DFT results

| Compound | Case | Functional | Remark | Result |
|---|---|---|---|---|
| nitrogen substituted on the oxygen site at the 180° domain wall on (010) in ferroelectric Pca2_1 Hf₀.₅Zr₀.₅O₂ | with the tetragonal pattern kept and the polar layers in register, cations ordered in planes that alternate along c, charge -1, defect at (0.25, 0.75, 0.25) of the non-polar parent's cell, 3-fold O site, one defect per 53 Å² of wall | HSE06 on r2SCAN+rVV10 geometries | not checked against measurements; the wall slides freely from some places; the wall is held partway through a step, so it depends on the defects' spacing; uncorrected for its images' field, which can attract the wall | defect–domain-wall binding energy (positive = attractive) 0.249 eV |
| lanthanum substituted on the hafnium site at the 180° domain wall on (100) in ferroelectric Pca2_1 HfO₂ | with the tetragonal pattern reversed and the polar layers in register, charge -1, defect at (0, 0, 0) of the non-polar parent's cell, one defect per 51 Å² of wall | LDA on r2SCAN+rVV10 geometries | not checked against measurements; uncorrected for its images' field, which can attract the wall | defect–domain-wall binding energy (positive = attractive) 0.411 eV; energy difference between the two domains (absolute value) 0.004 eV |
| yttrium substituted on the hafnium site at the 180° domain wall on (100) in ferroelectric Pca2_1 HfO₂ | with the tetragonal pattern kept and the polar layers in register, charge -1, defect at (0.5, 0, 0.5) of the non-polar parent's cell, one defect per 51 Å² of wall | r2SCAN+rVV10 | not checked against measurements; the fixed cell favours places midway through a step; uncorrected for its images' field, which can attract the wall | defect–domain-wall binding energy (positive = attractive) 0.035 eV |
| N-site vacancy defect within a 180° ferroelectric domain wall lying in the (10-10) plane of wurtzite AlN | the zigzag inversion boundary IDB*, charge +1, one defect per 185 Å² of wall | PBEsol on r2SCAN+rVV10 geometries | not checked against measurements; uncorrected for its images' field, which can attract the wall | defect–domain-wall binding energy (positive = attractive) 0.204 eV; energy difference between the two domains (absolute value) 0.000 eV |